Simulation summary

Compound; Space group; System; Theory; Remark; Result
α-NaVO3; -; -; DFT (r2SCAN); -; "hole Fröhlich coupling constant 6.40; average energy of the polar longitudinal-optic modes 63 meV"
orthorhombic CaTiO3; -; conduction electrons; HSE06+SOC; -; "Seebeck coefficient at 600 K and a carrier concentration of 1e+18 cm⁻³ -720 uV/K; Seebeck coefficient at 600 K and a carrier concentration of 1e+19 cm⁻³ -522 uV/K; Seebeck coefficient at 600 K and a carrier concentration of 1e+20 cm⁻³ -328 uV/K; Seebeck coefficient at 600 K and a carrier concentration of 1e+21 cm⁻³ -151 uV/K"
ThCr2Si2-type BaRh2As2; I4/mmm, tetragonal; -; DFT (r2SCAN); -; "Ba-projected mean phonon frequency 76 cm^-1; Rh-projected mean phonon frequency 159 cm^-1; As-projected mean phonon frequency 172 cm^-1"
orthorhombic SrCuO2; -; O 1s, reference: IrO2, in space group 136; DFT (r2SCAN); -; "core-level binding energy referenced to the VBM 528.86 eV; chemical shift of the core level -1.14 eV; initial-state shift -2.08 eV; final-state screening contribution to the chemical shift 0.94 eV"
NdMnSbO; P4/nmm, tetragonal; 300 K; DFT (r2SCAN); -; "median heat-carrier MFP 25 nm; median v_g of heat-carrying phonons 2.0 km/s; median relaxation time of heat-carrying phonons 13 ps"
MgNiMn3O8; R-3m, rhombohedral; 300 K; r2SCAN+U; -; "median v_g (heat carriers, lowest-κ direction) 2.7 km/s; median heat-carrier lifetime in the least thermally conductive direction 19 ps"
CuMn2(PO4)2; P-1, triclinic; -; r2SCAN+U; -; "mean force-constant self-term for Cu 220 N/m; mean force-constant self-term for Mn 144 N/m; mean force-constant self-term for P 977 N/m; mean force-constant self-term for O 334 N/m"
CsTmZnSe3; Cmcm, orthorhombic; -; r2SCAN+rVV10; -; "Zn rms displacement from equilibrium along a, ⟨u_a²⟩^(1/2), at 298 K 0.111 angstrom; RMS atomic displacement (Zn, b axis, 298 K) 0.129 angstrom; √⟨u_c²⟩ of Zn at 298 K 0.099 angstrom; Se rms displacement from equilibrium along a, ⟨u_a²⟩^(1/2), at 298 K 0.098 angstrom; RMS atomic displacement (Se, b axis, 298 K) 0.107 angstrom; √⟨u_c²⟩ of Se at 298 K 0.098 angstrom"
SrCa2V2O8; R-3, rhombohedral; -; DFT (r2SCAN); -; "Sr-projected mean phonon frequency 109 cm^-1; Ca-projected mean phonon frequency 202 cm^-1; V-projected mean phonon frequency 425 cm^-1; O-projected mean phonon frequency 422 cm^-1"
Y2SnSe4; C2/m, monoclinic; holes; r2SCAN+SOC; The undoped crystal's own electrons and holes change the coefficient by 10 μV/K or more up to 10¹⁸ per cm³ at 900 K, and the second set's often at heavier doping and lower temperature too. Those values hang on the gap, and on giving electrons and holes the same relaxation time. r2SCAN usually makes a gap too narrow. HSE06 gives these bands a gap of 1.20 eV; "Seebeck coefficient at 900 K and a carrier concentration of 1e+18 cm⁻³ 418 uV/K; Seebeck coefficient at 900 K and a carrier concentration of 1e+19 cm⁻³ 389 uV/K; Seebeck coefficient at 900 K and a carrier concentration of 1e+20 cm⁻³ 205 uV/K; Seebeck coefficient at 900 K and a carrier concentration of 1e+21 cm⁻³ 76 uV/K"
Cu2ZnSnSe3S; P1, triclinic; holes; r2SCAN+SOC; The undoped crystal's own electrons and holes change the coefficient by 10 μV/K or more up to 10¹⁸ per cm³ at 300 K, up to 10¹⁹ at 600 K and up to 10²⁰ at 900 K, and the second set's often at heavier doping and lower temperature too. Those values, of which some even have their sign reversed, hang on the gap, and on giving electrons and holes the same relaxation time. r2SCAN usually makes a gap too narrow. HSE06 gives these bands a gap of 0.86 eV; highest power factor normalised by the relaxation time at 300 K with a Seebeck coefficient of magnitude no less than 100 microvolts per K 15 ×10¹⁰ W/(m K² s)
Ba2Ca2As2O; I4/mmm, tetragonal; 300 K; r2SCAN+rVV10; -; "κ_L along a 4.5 W/m-K; κ_L,b 4.5 W/m-K; κ_L,c 2.1 W/m-K"